Computed values

In vacancy near the Al2O3/InP(001) interface with In termination, 0.2 Å into the InP from interface 1, the upper cation-terminated (001) face of InP against Al2O3, at a site bonded to 3 O + 2 P / r2SCAN (remark: one site in one model; the defect moves or rebonds away from this site; includes a wider rearrangement of the stack; not converged with the cell's size; the same calculation in HSE06 missed its lab check) / (+1/-3) charge transition level above the VBM of InP 0.97 eV